crystal  space group  theory  result
Mg4Fe8(SO4)7(SeO4)F8  P1, No. 1  r2SCAN+U  total magnetic moment per atom 0.00 μB/atom
CsBaIr4As4  P4/mmm, No. 123  r²SCAN  shear modulus μ 44 GPa; Young's modulus of elasticity 109 GPa
Mg4Se3S  Pm-3m, No. 221  r²SCAN  high-frequency dielectric constant ε∞ (r2SCAN) 5.53
ZrMnSi  P4/nmm  r²SCAN  formation energy from the elements -0.72 eV atom⁻¹